[LDA] CoCuAl in F-43m, (110) surface, 3.9 Å film: DOS near E_F (about ±0.2 eV) = 0.984 states/eV per atom, DOS spin polarization near E_F = -46.39 %, largest single-site spin moment (m_max) = 0.585 μB
[r²SCAN] rock-salt zirconium mononitride(0 0 1) slab in Fm3̄m, no. 225, 15.9 Å thick: DOS near E_F (about ±0.2 eV) = 0.338 states/eV per atom